Simulation summary

When C2H4 adsorbed on the AlCl-precovered (5.9 nm⁻²), Al/Rh-terminated RhAl(110) surface (1.01 nm² cell) is calculated with r²SCAN+rVV10//rev-vdW-DF2 (remark: the same calculation in rev-vdW-DF2 missed its lab check on clean surfaces), the adsorption energy (negative values indicate binding) is -0.62 eV and the E_ads − E_ads(clean surface), positive if weaker is 0.65 eV.